Computed values

Calculations on Th4Pd15Zn [P4/mmm] with r2SCAN yield a density of 12.17 g/cm³, an energy above competing phases of 2 meV/atom, a cohesive energy of 5.18 eV/atom and a states at Fermi level of 0.14 per eV per atom. Calculations on high-temperature Ge₃Ru₂ with r2SCAN yield a density of 9.14 g/cm³, an energy above competing phases of 6 meV/atom and a cohesive energy of 5.17 eV/atom. As measured, Ge3Ru2 (orthorhombic, Pbcn) has a density of 9.23 g/cm³.